Computed values

* Rh2NiCu4 (I4/mmm), on the lattice of Rh2NiZn4: GGA-PBEsol D(E) averaged from about 0.2 eV below to about 0.2 eV above EF 1.214 states/eV per atom, electron spin polarization in an energy window around EF -26.49 %, largest local spin magnetic moment μ_spin 0.557 μ_B
* Al1 Co2 Rh1 (P4/mmm, #123): r²SCAN D(E) averaged from about 0.2 eV below to about 0.2 eV above EF 0.635 states/eV per atom, mean Fermi velocity ⟨vF⟩ 3.462 10⁵ m/s, electron spin polarization in an energy window around EF -62.82 %, largest local spin magnetic moment μ_spin 1.892 μ_B
* Al1 La2 Y1 (I-4m2, #119): r²SCAN+SOC (remark: doubtful: the average over energy may be far from the value at the Fermi level itself, and can even change the other way) D(E) averaged from about 0.2 eV below to about 0.2 eV above EF 1.301 states/eV per atom
* RhCu5 (Cmmm): GGA-PBEsol D(E) averaged from about 0.2 eV below to about 0.2 eV above EF 0.483 states/eV per atom, modulus of rigidity (Hill average) 57.93 GPa, Hill Young's modulus EH 157.4 GPa, Poisson's ratio νH in the Hill approximation 0.359, polycrystalline longitudinal sound velocity 5.154 km s⁻¹, speed of sound (shear waves, polycrystal) 2.419 km s⁻¹
* La1 Ni1 Sc2 (P4mm, #99): vdW-DF-cx D(E) averaged from about 0.2 eV below to about 0.2 eV above EF 1.491 states/eV per atom, mean Fermi velocity ⟨vF⟩ 2.028 10⁵ m/s
* In1 La1 N1 Sc2 (P4/mmm, #123): r²SCAN+D3(BJ)-ATM D(E) averaged from about 0.2 eV below to about 0.2 eV above EF 0.525 states/eV per atom
* BaPtSn3 (I4mm): HISS+SOC D(E) averaged from about 0.2 eV below to about 0.2 eV above EF 0.260 states/eV per atom
* Fe1 Si1 (Pm-3m, #221), (001) plane strained biaxially by +1%: MVS D(E) averaged from about 0.2 eV below to about 0.2 eV above EF 0.401 states/eV per atom